{"formula": "α-cristobalite SiO2(101) with 4.9 single silanols per nm²", "case": "band of the bend of OH bonded to Hf and Si (mixed with the bend of OH bonded to Hf; Hf-O stretch of OH bonded to Hf; the lower in wavenumber of 2 such; 2 modes per cell) at the reacting site before the step Hf-O-H* + SiMe3(NMe2) → Hf-O-SiMe3* + HNMe2 (earlier: HfCl4 binds at O-H and loses Cl as HCl, then H2O replaces the grafted group's Cl with OH, releasing HCl (three times)), 1.6 nm² cell", "xc": "r2SCAN+rVV10", "remark": "such values missed their lab check in r2SCAN+rVV10; less sure, as it couples to atoms that were held", "harmonic wavenumber (intensity-weighted mean) [cm-1]": 534, "harmonic wavenumber with D in place of H [cm-1]": 423}